First-principles data

CaY in Pm$\bar{3}$m, -3% uniaxial strain along [110], other dimensions held
functional: PET-MAD-S 1.6 (machine-learned potential)
remark: without LO-TO splitting
top zone-centre optical mode: 185 1/cm

GaSnP2 in R-3m, No. 166, external pressure of 7.5 GPa
functional: DFT-PBEsol
density of electronic states g(E) within roughly 0.2 eV on either side of the Fermi level: 0.286 states/eV per atom
⟨v$_F$⟩: 10.09 10⁵ m/s